{"compound": "Na₃Ca₂TaO₆", "space_group": "Fddd, #70", "method": "r2SCAN shifted to the HSE06 gap", "refractive index at 589 nm (along a)": 1.83, "refractive index at 589 nm (along b)": 1.85, "refractive index at 589 nm (along c)": 1.85}
{"compound": "potassium zinc orthophosphate", "space_group": "Pna2₁, #33", "method": "r2SCAN shifted to the HSE06 gap", "refractive index at 589 nm (along a)": 1.57, "refractive index at 589 nm (along b)": 1.58, "refractive index at 589 nm (along c)": 1.59}
{"compound": "KTl(SeH)₂", "space_group": "I4/m, #87", "method": "r2SCAN shifted to the HSE06 gap", "refractive index at 589 nm (across c)": 2.54, "refractive index at 589 nm (along c)": 2.45}
{"compound": "C₁₂H₁₃ClO₄", "space_group": "P1̄, #2", "method": "r2SCAN+rVV10 shifted to the HSE06 gap", "refractive index at 589 nm (at 34° from c)": 1.62, "refractive index at 589 nm (at 31° from a)": 1.84, "refractive index at 589 nm (at 16° from b)": 1.99}
{"compound": "Cs₂NbCl₂F₄", "space_group": "C2/m, #12", "method": "r2SCAN+rVV10 shifted to the HSE06 gap", "refractive index at 589 nm (at 19° from c)": 1.61, "refractive index at 589 nm (along b)": 1.66, "refractive index at 589 nm (at 16° from a)": 1.78}
{"compound": "LiNbAs₂O₆", "space_group": "C2, #5", "method": "r2SCAN shifted to the HSE06 gap", "refractive index at 589 nm (nearly perpendicular to the ab plane)": 1.97, "refractive index at 589 nm (along b)": 2.00, "refractive index at 589 nm (at 5° from a)": 2.21}
{"compound": "CaMnTe₂", "space_group": "P3̄m1, #164", "method": "r2SCAN+rVV10 shifted to the HSE06 gap", "refractive index at 589 nm (across c)": 3.18, "refractive index at 589 nm (along c)": 3.19}
{"compound": "RbSO₄F", "space_group": "P1̄, #2", "method": "r2SCAN shifted to the HSE06 gap", "refractive index at 589 nm (at 34° from a)": 1.51, "refractive index at 589 nm (at 18° from b)": 1.51, "refractive index at 589 nm (at 58° from c)": 1.68}
{"compound": "Na₂LaYF₈", "space_group": "I4̄m2, #119", "method": "r2SCAN shifted to the HSE06 gap", "refractive index at 589 nm (across c)": 1.47, "refractive index at 589 nm (along c)": 1.48}
{"compound": "Na₂B₂O₄(OH)₄·6H₂O", "space_group": "P1̄, #2", "method": "r2SCAN+rVV10 shifted to the HSE06 gap", "refractive index at 589 nm (at 25° from c)": 1.46, "refractive index at 589 nm (at 3° from b)": 1.47, "refractive index at 589 nm (at 27° from a)": 1.54}
{"compound": "NaNd2OsO6", "space_group": "P21/c", "method": "r2SCAN shifted to the HSE06 gap", "refractive index at 589 nm (at 6° from c)": 2.19, "refractive index at 589 nm (nearly perpendicular to the bc plane)": 2.23, "refractive index at 589 nm (along b)": 2.24}
{"compound": "Cs₃LuSb₂O₆", "space_group": "P3̄m1, #164", "method": "r2SCAN shifted to the HSE06 gap", "refractive index at 589 nm (across c)": 1.98, "refractive index at 589 nm (along c)": 1.89}
{"compound": "Ba₃LaIrO₆", "space_group": "R3̄c, #167", "method": "r2SCAN shifted to the HSE06 gap", "refractive index at 589 nm (across c)": 2.17, "refractive index at 589 nm (along c)": 2.30}
{"compound": "C₁₉H₁₅FeNO₃", "space_group": "P1̄, #2", "method": "r2SCAN+rVV10 shifted to the HSE06 gap", "refractive index at 589 nm (at 37° from b)": 1.77, "refractive index at 589 nm (at 29° from a)": 1.91, "refractive index at 589 nm (at 43° from c)": 2.14}
{"compound": "Ag₂Cu₂NpS₄", "space_group": "C2/m, #12", "method": "r2SCAN shifted to the HSE06 gap", "refractive index at 589 nm (at 20° from c)": 3.23, "refractive index at 589 nm (at 31° from b)": 3.47, "refractive index at 589 nm (at 56° from a)": 3.67}
{"compound": "Ag₂Ni(BO₃)₂", "space_group": "C2/m, #12", "method": "r2SCAN+U shifted to the HSE06 gap", "refractive index at 589 nm (at 5° from a)": 2.78, "refractive index at 589 nm (along b)": 3.35, "refractive index at 589 nm (nearly perpendicular to the ab plane)": 1.86}
{"compound": "Li₂AgBrCl₂", "space_group": "Cmc2₁, #36", "method": "r2SCAN shifted to the HSE06 gap", "refractive index at 589 nm (along a)": 1.73, "refractive index at 589 nm (along b)": 1.75, "refractive index at 589 nm (along c)": 1.76}
{"compound": "Li2CaMg2Si2", "space_group": "R-3m", "method": "r2SCAN shifted to the HSE06 gap", "refractive index at 589 nm (across c)": 5.40, "refractive index at 589 nm (along c)": 5.60}
{"compound": "Ca2Zr3O8", "space_group": "C2/m", "method": "r2SCAN shifted to the HSE06 gap", "refractive index at 589 nm (nearly perpendicular to the bc plane)": 1.87, "refractive index at 589 nm (at 5° from c)": 1.97, "refractive index at 589 nm (along b)": 1.98}
{"compound": "Ba₂AlPuS₅", "space_group": "Cmc2₁, #36", "method": "r2SCAN+rVV10 shifted to the HSE06 gap", "refractive index at 589 nm (along a)": 2.64, "refractive index at 589 nm (along b)": 2.33, "refractive index at 589 nm (along c)": 2.30}
{"compound": "Na₂SrCoO₄", "space_group": "I4̄, #82", "method": "r2SCAN+U shifted to the HSE06 gap", "refractive index at 589 nm (across c)": 2.33, "refractive index at 589 nm (along c)": 1.75}
{"compound": "NaAgMgF₄", "space_group": "Imma, #74", "method": "r2SCAN shifted to the HSE06 gap", "refractive index at 589 nm (along a)": 1.47, "refractive index at 589 nm (along b)": 1.46, "refractive index at 589 nm (along c)": 1.47}
{"compound": "K3Tb2ScS6", "space_group": "C2/m", "method": "r2SCAN+rVV10 shifted to the HSE06 gap", "refractive index at 589 nm (perpendicular to the ab plane)": 2.21, "refractive index at 589 nm (along b)": 2.36, "refractive index at 589 nm (along a)": 2.36}
{"compound": "C₁₂H₃₄Gd₂N₂O₂₆P₄", "space_group": "P1̄, #2", "method": "r2SCAN+rVV10 shifted to the HSE06 gap", "refractive index at 589 nm (at 36° from a)": 1.58, "refractive index at 589 nm (at 30° from c)": 1.61, "refractive index at 589 nm (at 44° from b)": 1.63}